Computed values

Task: estimate the r2SCAN result for an ordered substitutional alloy with Be occupying 1/16 of the Cu sites in copper in Fm-3m (neutral Cu₁₅Be cell of space group Im-3m, uniaxial tension along [110], other stress components relaxed).
Answer: d(Cu–Be) of the most stretched bond at tensile strain ε = 0% 2.486 Å, d(Cu–Be) of the most stretched bond at tensile strain ε = 1% 2.518 Å, d(Cu–Be) of the most stretched bond at tensile strain ε = 2.5% 2.569 Å, d(Cu–Be) of the most stretched bond at tensile strain ε = 5% 2.654 Å, d(Cu–Be) of the most stretched bond at tensile strain ε = 6.2% 2.697 Å and d(Cu–Be) of the most stretched bond at tensile strain ε = 7.5% 2.740 Å